HSE06 on r2SCAN geometries gives an O atom (neighbours In at 2.10 Å (which has 5 O), In at 2.14 Å (5 O), In at 2.19 Å (5 O); 3.18 Å from the defect) at an O vacancy (charge +2; the missing O was bonded to 3 In; nearest metals In at 2.3 Å, In at 2.5 Å, In at 3.2 Å, In at 3.6 Å and In at 3.7 Å) in amorphous oxide of In and Zn in the atomic ratio 5:1 (remark: such values missed their lab check; a learned potential made the glass; includes a lasting rearrangement of the glass; the sign means little, as η is near 1) an oxygen-17 quadrupolar coupling C_Q of 4.55 MHz and an EFG asymmetry parameter η of 0.98.